host O atom near the interface of a-Al₂O₃ on a-InGaZnO₄, 0.7 Å into the amorphous InGaZnO4 from interface 2, total charge +1, reaction: O-H → H on another O, sought towards the channel's middle by DFT (r2SCAN) (remark: one path at one site in one model; the products have a lower arrangement; only H's modes are counted; not checked against measurements) => zero-point correction to the forward barrier (with hydrogen) -0.137 eV, zero-point correction to the forward barrier (with deuterium) -0.097 eV, zero-point correction to the reverse barrier (with hydrogen) -0.129 eV, zero-point correction to the reverse barrier (with deuterium) -0.091 eV, zero-point correction to the reaction energy (with hydrogen) -0.008 eV, zero-point correction to the reaction energy (with deuterium) -0.006 eV
Dy2O3 (Ia-3), interstitial C, with the pure elements as reservoirs by hybrid DFT (HSE06) (remark: a lower state may be missing; the guest's 4f shell is frozen; not checked against measurements) => formation energy with Fermi level at valence band top (charge -2) 13.58 eV
transition state of the gas-phase reaction HN(CH3)2 + Si(OH)(OSiH3)3 → H2O + Si(OSiH3)3(N(CH3)2), singlet path, step 2 of 2; second reactant: a molecular model of a lone silanol; surface modeled: silica by ωB97X-D3(BJ) => H-N distance (bond that the reaction breaks) 1.16 Å, H-N Mayer bond order (bond that the reaction breaks) 0.60, Si-O distance (bond that the reaction breaks) 2.71 Å, Si-O Mayer bond order (bond that the reaction breaks) 0.05, H-O distance (bond that the reaction forms) 1.36 Å, H-O Mayer bond order (bond that the reaction forms) 0.40
amorphous InGaZnO4 of low density (5.24 g/cm³), H atom (neighbours Ga at 1.71 Å (which has 2 O), Ga at 1.77 Å (3 O); nearest O at 2.70 and 2.72 Å) at an O vacancy holding one H (charge 0; as H on metal; the missing O was bonded to 2 Ga and 1 Zn; nearest metals Ga at 1.7 Å, Ga at 1.8 Å, Zn at 3.1 Å, Zn at 3.4 Å and In at 3.8 Å) by LAK on r2SCAN geometries (remark: not checked against measurements; a learned potential made the glass; this form is never the stable one in HSE06) => isotropic ¹H hyperfine coupling 93 MHz, principal ¹H hyperfine value (smallest in size) 89.0 MHz, principal ¹H hyperfine value (middle in size) 92.0 MHz, principal ¹H hyperfine value (largest in size) 98.0 MHz